Calculated properties

amorphous HfO2 with 6.7 OH per nm², reaction O-H* + Hf(OtBu)4 → O-Hf(OtBu)3* + tBuOH (Hf(OtBu)4 = tetrakis(tert-butoxo)hafnium) at a full inhibitor layer of bis(dimethylamino)dimethylsilane (bound by SiMe2(NMe2)2 + H* → SiC4H12N* + C2H7N; 1.7 per nm²), 1.19 nm² cell
functional: HSE06-D3(BJ)//r²SCAN+rVV10
remark: not checked against measurements; a higher saddle may lie on the way; a surface atom is drawn up, over an unknown barrier; an unconfirmed saddle; one patch of a glass that a learned potential made
energy of the transition state with respect to the separated reactants: 0.46 eV
ETS(inhibited) − ETS(uninhibited), each at its best site: 2.60 eV

clean Cu(111) surface, reaction [C4H9S]* + Hf(MeCp)2Me(OMe) → Me* + [C4H9S]Hf(MeCp)2(OMe) (Hf(MeCp)2Me(OMe) = methoxo(methyl)bis(methylcyclopentadienyl)hafnium) at a full inhibitor layer of butanethiol (bound by BuSH → C4H9S* + ½ H2; 6.1 per nm²), less one molecule per cell,, 1.48 nm² cell
functional: rev-vdW-DF2//r²SCAN+rVV10
remark: not checked against measurements; from a constrained structure, not a true saddle
energy of the transition state with respect to the separated reactants: 3.89 eV
Ea from the adsorbed state: 4.48 eV

clean Pt(111) surface, reaction [C2H4O]H* + HfCl4 → [C2H4O]HfCl3* + HCl at a full inhibitor layer of ethanol (bound by EtOH → C2H5O* + ½ H2; 4.2 per nm²), 1.67 nm² cell
functional: rev-vdW-DF2//r²SCAN+rVV10
remark: not checked against measurements; from a constrained structure, not a true saddle; the reference layer relaxed to a lower form
energy of the transition state with respect to the separated reactants: -0.11 eV
Ea from the adsorbed state: 1.12 eV

amorphous Si₃N₄ surface with 4.3 NH₂ nm⁻² and 4.3 NH nm⁻², reaction N-[C3H7Cl2Si]* + Ru(EtCp)2 → N-Ru(EtCp)* + [C3H7Cl2Si]EtCp (Ru(EtCp)2 = bis(ethylcyclopentadienyl)ruthenium) at a full inhibitor layer of trichloro(propyl)silane (bound by Si(nPr)Cl3 + H* → SiC3H7Cl2* + HCl; 2.6 per nm²), less one molecule per cell,, 1.16 nm² cell
functional: optB88-vdW//r²SCAN+rVV10
remark: not checked against measurements; a spectator ligand has slipped on or left its metal; from a constrained structure, not a true saddle; its edge-sharing tetrahedra may be unusually reactive; one patch of a glass that a learned potential made; the slab has a lower form
energy of the transition state with respect to the separated reactants: 2.64 eV
Ea from the adsorbed state: 3.64 eV

bare Mo(110), reaction AlEt3 → AlEt2* + Et* (AlEt3 = triethylaluminium) at a full inhibitor layer of butanethiol (bound by BuSH → C4H9S* + ½ H2; 5.9 per nm²), 1.54 nm² cell
functional: optB88-vdW//r²SCAN+rVV10
remark: not checked against measurements; a higher saddle may lie on the way; an unconfirmed saddle; the inhibitors move aside, over an unknown barrier
energy of the transition state with respect to the separated reactants: 2.85 eV
Ea from the adsorbed state: 3.57 eV
ETS(inhibited) − ETS(uninhibited), each at its best site: 4.91 eV

clean W(110) surface, reaction Hf(NMe2)4 → C8H23HfN4* + H* (by C-H scission; Hf(NMe2)4 = tetrakis(dimethylamido)hafnium) at a full inhibitor layer of p-toluidine (bound by toluidine → C7H8N* + ½ H2; 2.0 per nm²), 1.48 nm² cell
functional: rev-vdW-DF2//r²SCAN+rVV10
remark: not checked against measurements; an unconfirmed saddle; the inhibitors move aside, over an unknown barrier
energy of the transition state with respect to the separated reactants: 0.95 eV
Ea from the adsorbed state: 1.78 eV
ETS(inhibited) − ETS(uninhibited), each at its best site: 3.99 eV

amorphous SiO₂ with 4.1 OH per 100 Å² of surface, reaction [C4H7O2]* + MoO2Cl2 → Cl* + [C4H7O2]MoO2Cl at a full inhibitor layer of butanoic acid (bound by nPrCOOH + OH* → C4H7O2* + H2O; 3.4 per nm²), 1.45 nm² cell
functional: HSE06-D3(BJ)//r²SCAN+rVV10
remark: not checked against measurements; one patch of a glass that a learned potential made; the slab has a lower form
energy of the transition state with respect to the separated reactants: 1.09 eV
Ea from the adsorbed state: 1.95 eV
energy of the adsorbed products relative to the separated reactants: -0.59 eV
overall reaction energy, separated reactants to separated products: 0.53 eV

amorphous Al2O3 with 7.2 OH per nm², reaction O-[C3H9Si]* + MoO2Cl2 → O-MoO2Cl* + [C3H9Si]Cl at a full inhibitor layer of (diethylamino)trimethylsilane (bound by SiMe3(NEt2) + H* → SiC3H9* + C4H11N; 2.7 per nm²), less one molecule per cell,, 1.11 nm² cell
functional: r²SCAN+rVV10
remark: not checked against measurements; one patch of a glass that a learned potential made; the slab has a lower form
energy of the transition state with respect to the separated reactants: 0.14 eV
Ea from the adsorbed state: 1.39 eV
energy of the adsorbed products relative to the separated reactants: -0.76 eV
overall reaction energy, separated reactants to separated products: -0.31 eV

amorphous Ta₂O₅ with 4.7 OH per 100 Å² of surface, reaction [C2H3O2]* + MoO2Cl2 → Cl* + [C2H3O2]MoO2Cl* at a full inhibitor layer of acetic acid (bound by AcOH + OH* → C2H3O2* + H2O; 3.9 per nm²), 1.27 nm² cell
functional: r²SCAN+rVV10
remark: not checked against measurements; a lower path may exist; one patch of a glass that a learned potential made; the reference layer relaxed to a lower form; the slab has a lower form; the top may be a constrained point on the way into the layer
energy of the transition state with respect to the separated reactants: -0.63 eV

hydrogenated amorphous silicon carbonitride (SiCN:H) with 21% H (modelled as Si46N32C26H28), reaction Si-C + NH3 → Si-NH2 + H-C of one molecule with one Si-C bond, lowest found in a search over such bonds
functional: r²SCAN+rVV10
remark: barely checked against measurements; the glass is a bond-switching model; this glass's gap and easiest reactions may be those of defects; probably about 0.2 eV too low, to judge by coupled cluster on molecules
TS energy (relative to the isolated molecule and bare glass): 0.27 eV

amorphous SiO₂ containing one OH for every six silicon atoms (simulated as Si₃₆O₇₅H₆), reaction Si-OH + NH3 → Si-NH2 + H2O of one molecule with one Si-OH bond, mean over 3 typical bonds
functional: r²SCAN on r²SCAN+rVV10 geometries
remark: barely checked against measurements; the glass is a bond-switching model; probably about 0.2 eV too low, to judge by coupled cluster on molecules
TS energy (relative to the isolated molecule and bare glass): 1.46 eV
energy barrier relative to the most stable pre-reaction complex at the bond: 1.63 eV

a-SiN:H with 20 at.% H (Si₄₄N₆₂H₂₆ model), reaction Si-H + CH3OH → Si-OCH3 + H2 of one molecule with one Si-H bond, at one 1.47 Å bond picked as typical, with the attacked Si bonded to H at 1.47, N at 1.70, N at 1.73 and N at 1.78 Å, and the leaving H to 1 Si
functional: r²SCAN on r²SCAN+rVV10 geometries
remark: barely checked against measurements; the glass is a bond-switching model; probably about 0.2 eV too low, to judge by coupled cluster on molecules
TS energy (relative to the isolated molecule and bare glass): 2.45 eV
energy barrier relative to the most stable pre-reaction complex at the bond: 1.56 eV